TiAl [P4/mmm], L10 structure, in uniaxial strain normal to (001), lateral lattice held / r2SCAN (remark: run without spin, though a magnetic state lies lower at the highest stress; past the first instability in r2SCAN) / interatomic distance of the most elongated Ti-Al neighbor pair at 6% strain in tension 2.930 Å / interatomic distance of the most elongated Ti-Al neighbor pair at 9% strain in tension 2.975 Å / interatomic distance of the most elongated Ti-Al neighbor pair at 12% strain in tension 3.021 Å / interatomic distance of the most elongated Ti-Al neighbor pair at 15% strain in tension 3.067 Å / interatomic distance of the most elongated Ti-Al neighbor pair at 18% strain in tension 3.114 Å / interatomic distance of the most elongated Ti-Al neighbor pair at 21% strain in tension 3.161 Å